Calculated properties

r2SCAN+rVV10 predicts that Pd_5 cluster on monolayer MoSe2 (lowest heaped or upright form) has a shortest Pd-Pd distance within the cluster of 2.59 Å, a shortest distance to a surface Se atom of 2.38 Å, a net Bader charge on the cluster of 0.03 e, a net Hirshfeld spin moment on the cluster of 0.0 μB and an adhesion energy against the free cluster frozen in this shape (positive if bound) of 5.16 eV.
r2SCAN+rVV10 predicts that a 4-atom Pd cluster on bare TiC(100) (lowest flat-lying form) has a shortest Pd-Pd distance within the cluster of 2.79 Å, a shortest distance to a surface C atom of 1.97 Å, a net Bader charge on the cluster of -0.71 e, a net Hirshfeld spin moment on the cluster of 0.0 μB and an adhesion energy against the free cluster frozen in this shape (positive if bound) of 10.35 eV.
r2SCAN+rVV10 gives a 4-atom Pd cluster on Pt(111) (lowest heaped or upright form) a shortest Pd-Pd distance within the cluster of 2.57 Å, a shortest distance to a surface Pt atom of 2.61 Å, a net Bader charge on the cluster of 0.30 e, a net Hirshfeld spin moment on the cluster of 1.2 μB and an adhesion energy against the free cluster frozen in this shape (positive if bound) of 7.32 eV.